Computed values

Q: What does r2SCAN+rVV10 give for the reaction Si-N + CH3OH → Si-OCH3 + H-N of one molecule with one Si-N bond in amorphous SiBCN with 8% H (modelled as Si28B24N54C8H10) (at one 1.78 Å bond picked as typical, with the attacked Si bonded to 4 N, and the leaving N to 3 Si at angles of 111° and 122° to the bond, in the product) (remark: the glass is a bond-switching model)?
A: The QTAIM charge of the attacked Si center is 3.10 e, the QTAIM charge of the leaving N atom is -2.00 e, the q<sub>Bader</sub>(O of the molecule) is -1.42 e and the transferred-H Bader charge is 0.46 e.

Q: What does r2SCAN+rVV10 give for the reaction Si-O + H2 → Si-H + H-O of one molecule with one Si-O bond in La<sub>2</sub>Si<sub>2</sub>O<sub>7</sub> with an amorphous structure (at one 1.64 Å bond picked for a low product, with the attacked Si bonded to 4 O, and the leaving O to 1 Si and 2 La at angles of 96° and 108° to the bond, in the product) (remark: a learned potential made the glass; other bonds change too)?
A: The QTAIM charge of the attacked Si center is 3.09 e, the QTAIM charge of the leaving O atom is -1.36 e, the Bader charge of the molecule-derived attacking H is -0.70 e and the transferred-H Bader charge is 0.62 e.